DFT results

rVV10 run on Hf2WS5Te (space group P3m1) finished: E_form = -1.10 eV per atom
HSE run on InGa3N2As2 (space group P3m1) (remark: doubtful: it includes the strain energy of another functional's geometry) finished: E_form = -0.16 eV per atom
HSE run on Cd2Hg3S2Te3 (space group Cm) (remark: doubtful: it includes the strain energy of another functional's geometry) finished: E_form = -0.39 eV per atom
LDA run on Ca4Zn2N2BiSb (space group P4/mmm) (remark: doubtful: it includes the strain energy of another functional's geometry) finished: E_form = -0.85 eV per atom